- niobium disilicide (#180), freestanding 1.2-nm-thick (10-10)-oriented thin film, 17 atomic planes, both surfaces truncated at the Si plane 0.66 Å above the next Si plane, current in the [0001] direction at 300 K: PBEsol + non-self-consistent spin-orbit coupling on rescaled r2SCAN geometries (remark: not checked against measurements) Sharvin conductance per unit width with E<sub>F</sub> shifted by -0.2 eV 3.49 G₀/nm, Sharvin conductance per unit width with E<sub>F</sub> shifted by -0.1 eV 4.26 G₀/nm, Sharvin conductance per unit width with E<sub>F</sub> shifted by +0.1 eV 4.83 G₀/nm, Sharvin conductance per unit width with E<sub>F</sub> shifted by +0.2 eV 3.54 G₀/nm
- vanadium disilicide (#180), v<sub>V</sub>–H<sub>i</sub> center: PBEsol + defect scattering theory (remark: not checked against measurements; only the initial slope, as a whole at.% may add far less) direction-averaged residual resistivity per atomic percent in the dilute limit 60.6 μΩ cm per at.%
- clean Rh(111) single-crystal surface, ordered monolayer of the phosphonic acid C7H9O3P (R-PO(OH)2 → RPO3H* + ½ H2, R = benzyl), 4.6 × 10¹⁴ molecules/cm², 2 per cell: rev-vdW-DF2 (remark: this kind of calculation missed its lab check; such tilts were far too large) average tilt of the tails away from the perpendicular to the surface 45 deg
- Ge dangling bond with two Ge and one Si back-bond near the SiO<sub>2</sub>/Si<sub>0.25</sub>Ge<sub>0.75</sub>(001) interface, the Si<sub>0.25</sub>Ge<sub>0.75</sub> relaxed, 0.5 Å into the Si0.25Ge0.75 from interface 2, total charge 0, reaction: Ge• + HF → Ge-F + H: HSE06 (remark: one path at one site in one model; a route with other bond changes is lower; not checked against measurements) forward activation energy 2.03 eV, back-reaction barrier, E<sub>b</sub>,rev 0.52 eV